DFT results

clean β-Si₃N₄(0001), reaction Hf(NMe2)4 → Hf(NMe2)3* + NMe2* (dissociative adsorption), 1.50 nm² supercell; r2SCAN+rVV10 (remark: this method missed its lab check on barriers; a higher saddle may lie on the way; the saddle may be that of another motion); activation barrier (from the adsorbed state): 0.83 eV; transition-state energy (relative to the separated reactants): -5.43 eV